In2GaYN4 [Pm, #6]; MACE-MPA-0 (machine-learned potential); formation enthalpy: -0.43 eV per atom
Ba3Ti2SnO9 [Cmmm, #65]; PBEsol (remark: doubtful: it includes the strain energy of another functional's geometry); formation enthalpy: -3.00 eV per atom